Within r²SCAN, MoO6Pb2Ti (#225) (remark: doubtful) is found to have a maximum local spin moment of 1.418 μB.